Simulation summary

the dissociation of SiCl2N(C(CH3)(NCH(CH3)2))(CH(CH3)2)* into SiClN(C(CH3)(NCH(CH3)2))(CH(CH3)2)* and Cl* on the Si-terminated NiSi2(111) surface was studied in harmonic transition-state theory on r2SCAN+rVV10//rev-vdW-DF2 (remark: the same calculation in rev-vdW-DF2 missed its lab check on barriers), where its log10 of the forward rate coefficient in s⁻¹ at 200 °C equals 8.2, its log10 of the forward rate coefficient in s⁻¹ at 300 °C equals 8.9, its log10 of the forward rate coefficient in s⁻¹ at 400 °C equals 9.3 and its log10(k_rev/s⁻¹) at 300 °C, per site at unit coverages equals 5.4.

Within HSE, nitrogen on the oxygen site (NO) in ordered Hf0.5Zr0.5O2 (space group Pc, no. 7) (polar orthorhombic phase, Hf and Zr in alternate (001) planes, charge +2, spin 1/2, on the O site with 2 Hf and 1 Zr at a mean 2.11 Å, about C1 symmetry, nucleus: O with 2 Zr at 2.05 to 2.16 Å and 1 Hf at 2.10 Å, 2.57 Å from the atom with the most spin) is found to have a ¹⁷O isotropic hyperfine coupling constant of -9.87 MHz, a ¹⁷O dipolar hyperfine coupling T (A∥ = a_iso + 2T) of -5.54 MHz, a ¹⁷O C_Q of 1.77 MHz, a nuclear quadrupole coupling asymmetry η of 0.16, a net spin within the atom's Voronoi cell of 0.032 electrons and a spin-up minus spin-down s occupation in the atom's PAW sphere of 0.001 electrons.

Within LAK + Boltzmann transport with a constant mean free path, Sr3Al2Si2 (space group Immm) (r2SCAN structure, axes a < b < c) (remark: the same calculation in r2SCAN missed its lab check; so anisotropic that a polycrystal's value can lie far from the mean; numerically unsure, as it hardly conducts in one direction) is found to have a Hall carrier density at 295 K from the absolute value of the average Hall coefficient of 6.05 ×10²² cm⁻³.

Within GGA-PBEsol, the band of the symmetric Mo-Cl stretch of Cl bonded to Mo (mixed with the motion of the slab's own bonds; one mode per cell) at the reacting site after the step Si-H* + MoCl5 → Si-MoCl4* + HCl on Si(100)-(2×1)-H phase with all dimers doubly occupied as H–Si–Si–H (1.2 nm² per periodic cell) (remark: the product may have lower forms; less sure, as it couples to atoms that were held) is found to have a harmonic frequency ω of 378 1/cm.

Within rev-vdW-DF2//r2SCAN+rVV10, bis(ethylcyclopentadienyl)ruthenium adsorbed on 4H-SiC(0001) with 1 ML of H (one atop each surface Si) (in-plane cell area 0.98 nm²) (remark: not checked against measurements; crowded by its periodic images; on the hexagonally stacked one of this polytype's two terraces) is found to have a molecular adsorption energy (negative if bound) of -0.63 eV.

Within r²SCAN, the 11 O atoms (those within 4 Å of the defect) at interstitial H (charge -1; as H on metal; nearest metals Ga at 1.7 Å, Zn at 1.8 Å, Ga at 2.9 Å, Zn at 2.9 Å and Ga at 3.2 Å) in glassy InGaZnO4 (remark: not checked against measurements; a learned potential made the glass; usually not the lowest form at this charge; without the cell's charged background, about 0.2 eV higher per unit of positive charge) is found to have a mean initial-state O 1s core-level shift (CLS) in binding energy vs. the same atoms without the defect of -0.10 eV.

adsorbed WO2 on W(110) was studied in optB88-vdW//rev-vdW-DF2 (remark: the same calculation in rev-vdW-DF2 missed its lab check), where its surface binding energy of the adsorbate, E_b (negative if bound) equals -6.38 eV and its formation energy referenced to solid W and gas-phase H2O and H2 equals -2.37 eV.

the aqueous cleavage of the Si-N bond of SiF3-NHSiH3 (a cluster model of silicon nitride) by NH3 (3 further explicit waters, etchant at 1 mol/L, associative path) was studied in LC-ωPBE-D3(BJ)/SMD//B3LYP-D4 (remark: this method missed its lab check), where its Gibbs free energy of the reactant complex relative to the separated reactants at 25 °C equals 46.5 kJ mol⁻¹, its ΔG for forming the first intermediate, an adduct, from the separate reactants at 25 °C equals -38.6 kJ mol⁻¹, its Gibbs free energy change from the isolated reactants to the second transition state (hydrogen transfer) at 25 °C equals -4.1 kJ mol⁻¹, its Gibbs free energy of the second intermediate (adduct) relative to the separated reactants at 25 °C equals -18.2 kJ mol⁻¹, its Gibbs energy of the third activated complex (Si-N bond forming) minus the summed Gibbs energies of the individual reactants at 25 °C equals 14.7 kJ mol⁻¹ and its ΔG(INT3, adduct) vs. separated reactants at 25 °C equals -43.0 kJ mol⁻¹.

Within rev-vdW-DF2, MoOI(ads) → MoO(ads) + I(ads) on Si-terminated Mo3Si(110) is found to have a length of the breaking Mo-I bond in the transition state of 4.12 Å, a magnitude of the imaginary vibrational wavenumber at the saddle point, slab kept rigid of 24 1/cm, a net charge on the adsorbate at the saddle point (Bader partitioning) of -1.04 e and a ZPE correction to the forward barrier of 0.00 eV.

the gas-phase dissociative ionization e⁻ + Zr(NMe2)4 → Zr(NMe2)3⁺ + NMe2 + 2 e⁻ was studied in ωB97M-V//ωB97X-D3(BJ) (remark: not checked against measurements), where its thermodynamic threshold energy at 0 K equals 8.96 eV.

gaseous Se(tBu)Cl (name: (tert-butyl)chloroselenium) was studied in ωB97M-V without VV10//ωB97X-D3(BJ), where its electric dipole moment equals 2.65 D.

Within RPBE on PBEsol geometries, Ge_Ir at the 60° 1/2⟨110⟩ dislocation in iridium (Ir) (space group Fm-3m, no. 225) (b = 1/2⟨110⟩, ξ ∥ ⟨110⟩, (111) glide plane, defect repeated periodically every 8.1 Å along the line) (remark: the same calculation in r2SCAN missed its lab check in other metals) is found to have a segregation energy to the dislocation, sign chosen so that positive means attraction of 0.71 eV.

Hydrogen on the phosphorus site (HP) in gallium(III) phosphide (GaP) was studied in DD-RSH-CAM, where its closest hydrogen–gallium distance, charge state -2 equals 1.63 Å and its off-center displacement of H (charge state -2) equals 1.10 Å.

Within B3LYP-D4/C-PCM with no outer waters, the aqueous species Ga(C7H3NO4)(H2O)3⁺ (octahedral, singlet, ligand bound by 2 carboxyl O and 1 ring N; ligand, in any protonation state: dipicolinate) is found to have a Ga–N(ring) bond length of 1.979 Å, a Ga–O(carboxyl) bond length of 1.995 Å, a minimum Ga–O(H2O) bond distance of 1.986 Å and a longest Ga–O(aqua) distance of 2.042 Å.

the reactant complex of the gas-phase ligand exchange Cu(Me-amd) + BH3 → CuH + BH2N(C(CH3)(NCH3))(CH3) (singlet; Me-amd: N,N'-dimethylacetamidinate) was studied in ωB97X-D3(BJ), where its B-N internuclear distance for the bond formed in going from reactants to products equals 3.12 Å and its MBO(B–N) for the bond formed during the reaction equals 0.14.

The reaction Si-H* + SiMe3(NMe2) → Si-NMe2* + SiHMe3 (SiMe3(NMe2) = (dimethylamino)trimethylsilane) on Si-H-terminated α-cristobalite SiO2(101) (4.9 groups/nm²) (surface cell area 1.63 nm², p = 10 Pa) was studied in transition-state theory on r2SCAN+rVV10 (remark: this method missed its lab check on sticking probabilities), where its Arrhenius activation energy E_a with the adsorbed state as initial state, T = 250 °C equals 1.42 eV, its log10(A / s⁻¹) for the reaction from the adsorbed state at 250 °C equals 10.1, its decadic logarithm of the rate coefficient in s⁻¹ for reaction out of the adsorbed state at 250 °C equals -3.7, its log10 of the rate constant of the reverse reaction in s⁻¹ at 250 °C equals -6.3 and its log10 of the reactive uptake coefficient at 250 °C equals -17.6.